{"formula": "ZnSe", "lab value": "electronic permittivity 6.2 (zincblende, 300 K), refractive index 2.4 (at 2500 nm)", "xc": "DFT (PBE)", "remark": "doubtful", "average ε∞": 7.407, "static refractive index n(0) averaged over directions": 2.722}
{"formula": "ScIn2AlO6", "sg": "R3, rhombohedral", "xc": "DFT (PBEsol)", "average ε∞": 4.554, "static refractive index n(0) averaged over directions": 2.134, "Δn (ne − no)": -0.072}
{"formula": "SnS2", "sg": "P4_2/nmc, tetragonal", "lab value": "SnS2 (CdI2 type, P-3m1): refractive index 2.72 (single crystal, at 2100 nm, in the basal plane, 300 K, reflectivity); SnS2 (P-3m1): electronic permittivity 7.6 (in the basal plane, infrared reflectivity)", "xc": "r²SCAN+D3(BJ)-ATM", "average ε∞": 5.710, "static refractive index n(0) averaged over directions": 2.390}
{"formula": "ZrSnO4", "sg": "Cmmm, orthorhombic", "xc": "DFT-LDA", "average ε∞": 4.666, "static refractive index n(0) averaged over directions": 2.160}